Task: estimate the HSEsol result for LiZrSe2 (P-3m1).
Answer: theoretical band gap 0.00 eV

Q: What does HSE06 give for Pb2SnSTe2 (#44)?
A: The theoretical band gap is 0.51 eV.

Q: What does HISS give for In2SbS (#123)?
A: The theoretical band gap is 0.00 eV.

Task: estimate the HSE06 result for ordered Al0.5In0.5Se (#8).
Answer: theoretical band gap 0.16 eV

Q: What does HISS give for Zr2AuAg (#123) (lattice fixed to that of Zr2AuZn)?
A: The theoretical band gap is 0.00 eV.

Task: estimate the MS2 result for CaPd2AsP3 (Imm2).
Answer: theoretical band gap 0.00 eV

Q: What does HSE06 give for Pb3CdSnS5 (#160)?
A: The theoretical band gap is 0.79 eV.

Task: estimate the r2SCAN+D3(BJ) result for Lu2PbI2 (#166) (under biaxial strain of -2.25% in the (0001) plane) (remark: doubtful: the gap is so narrow that the bands may be crossed or inverted).
Answer: theoretical band gap 0.04 eV